Simulation summary

## Ba3Fe2Ga2Al2O12 (space group P2_1)
r²SCAN+U results
heat of formation: -2.68 eV/atom

## Tl2SnS3 (space group Cmcm)
r2SCAN meta-GGA results
heat of formation: -0.50 eV/atom

## CaPb7 (space group Fm-3m)
r2SCAN meta-GGA results
heat of formation: -0.18 eV/atom

## yttrium oxycyanamide (Y2O2(CN2)) (space group P6_3/mmc)
r2SCAN meta-GGA results
heat of formation: -2.40 eV/atom

## Mn2FeTaO6 (space group Pc)
r2SCAN meta-GGA results
heat of formation: -2.27 eV/atom

## Fe2Ni7 (space group P-31m)
r2SCAN meta-GGA results
heat of formation: -0.04 eV/atom

## ZnAlSbTe (space group R3m)
r2SCAN meta-GGA results
heat of formation: -0.41 eV/atom

## TlSc4S3 (space group P6_3/mmc)
r2SCAN meta-GGA results
heat of formation: -1.69 eV/atom

## BaSrDyBiO6 (space group F-43m)
r2SCAN meta-GGA results
heat of formation: -2.63 eV/atom

## Pb4Ti2Sb2O13 (space group P1)
r²SCAN+rVV10 results
heat of formation: -2.09 eV/atom

## perovskite manganese titanate
r²SCAN+U results
heat of formation: -2.79 eV/atom
lab value: MnTiO3 (R-3): formation enthalpy -1358.5 kJ/mol (298 K)

## Ti10Si3As3 (space group P-62m)
r2SCAN meta-GGA results
heat of formation: -0.89 eV/atom

## Ba2BiIrO6 (space group R-3)
r2SCAN meta-GGA results
heat of formation: -1.90 eV/atom

## Na4(O2)3 (space group R3c)
r2SCAN meta-GGA results
heat of formation: -0.99 eV/atom

## LaCu (space group Cmcm), no spin
r2SCAN meta-GGA results
heat of formation: -0.15 eV/atom

## Zr4MnCu (space group P4/mcc)
r2SCAN meta-GGA results
heat of formation: -0.05 eV/atom

## Rb2CaCl4 (space group I4/mmm)
r²SCAN+rVV10 results
heat of formation: -2.52 eV/atom

## La2Mn2O3S2 (space group I4/mmm)
r2SCAN meta-GGA results
heat of formation: -2.59 eV/atom

## MgZnTe2 (space group Pmn21)
r²SCAN+rVV10 results
heat of formation: -0.77 eV/atom

## Ta3Mn7FeAl (space group P3m1)
r2SCAN meta-GGA results
heat of formation: -0.08 eV/atom

## Sc2GeTe4 (space group C2/m)
r2SCAN meta-GGA results
heat of formation: -1.00 eV/atom

## Li3Ho5S8 (space group R-3m)
r2SCAN meta-GGA results
heat of formation: -2.18 eV/atom

## La8PbBi5 (space group I-4)
r²SCAN+rVV10 results
heat of formation: -1.08 eV/atom

## Ba2(NO3)(OH)3 (space group P-62m)
rev-vdW-DF2 results
heat of formation: -1.65 eV/atom